Os3IrBa2O12 (#5) was studied in DFT-r2SCAN, where its electronic density of states N(EF) with SO coupling equals 0.16 per eV per atom.
Electron carriers in Sc2GeO5 (#15) was studied in r2SCAN + spin-orbit coupling, where its maximum power factor divided by relaxation time at room temperature equals 5.1 ×10¹⁰ W/(m K² s) and its maximum power factor divided by relaxation time at 900 K equals 12 ×10¹⁰ W/(m K² s).